First-principles data

r2SCAN on HSE06 geometries predicts that Mg on Ti's site next to a vacancy of O in tetragonal SrTiO3 [I4/mcm] (charge +1, spin 1/2, on the O site with 4 Sr and 2 Ti at a mean 2.49 Å, about C1 symmetry) (remark: this charge is never the stable one; some of the distortion may be the host's own) has a spin population summed over all Mg atoms of 0.00 electrons, a spin population summed over all O atoms of 1.08 electrons, a spin population summed over all Sr atoms of -0.01 electrons and a spin population summed over all Ti atoms of -0.07 electrons. DD-PBE0 on HSE06 geometries predicts that a Sc_Mg-Ti_Mg pair in magnesium oxide (0 charge state, S = 3/2, near-C2v symmetry) has a spin population summed over all Mg atoms of 0.12 electrons, a spin population summed over all O atoms of 0.44 electrons, a spin population summed over all Sc atoms of 0.46 electrons and a spin population summed over all Ti atoms of 1.98 electrons.